First-principles data

## an O vacancy near the interface of amorphous Al2O3 on bixbyite In2O3(001), 5.1 Å into the amorphous Al2O3 from interface 2, at a site bonded to 3 Al
HSE06 results
remark: one site in one model; one charge is only metastable; a nearby site is lower; a lower state of another sort isn't counted; the defect moves or rebonds away from this site; a lower structure may be missing; this method missed its lab check
+2/0 CTL referenced to the VBM of amorphous Al₂O₃: 3.87 eV
trap depth below the conduction band of amorphous Al₂O₃, +2/0 transition: 1.56 eV

## V_O defect in the vicinity of the interface between a-Al₂O₃ and the (11-20) surface of ZnO, 5.3 Å into the amorphous Al2O3 from interface 2, at a site bonded to 3 Al
HSE06 results
remark: one site in one model; one charge is only metastable; a nearby site is lower; a lower state of another sort isn't counted; not converged with the cell's size; a lower structure may be missing; this method missed its lab check
+2/0 CTL referenced to the VBM of amorphous Al₂O₃: 3.74 eV
trap depth below the conduction band of amorphous Al₂O₃, +2/0 transition: 1.69 eV

## V_O near the a-Al₂O₃/1L-MoS₂ interface, 5.3 Å into the amorphous Al2O3 from interface 2, at a site bonded to 3 Al
HSE06+D3(BJ) results
remark: one site in one model; one charge is only metastable; a nearby site is lower; a lower state of another sort isn't counted; not converged with the cell's size; a lower structure may be missing; this method missed its lab check
+2/0 CTL referenced to the VBM of amorphous Al₂O₃: 3.66 eV
trap depth below the conduction band of amorphous Al₂O₃, +2/0 transition: 1.78 eV

## an O vacancy with added F near the interface of amorphous Al2O3 on amorphous SiO2, 5.2 Å into the amorphous Al2O3 from interface 1
HSE06 results
remark: one site in one model; one charge is only metastable; the glass itself may hold the carrier; includes a wider rearrangement of the stack; this method missed its lab check
+1/0 CTL referenced to the VBM of amorphous Al₂O₃: 5.72 eV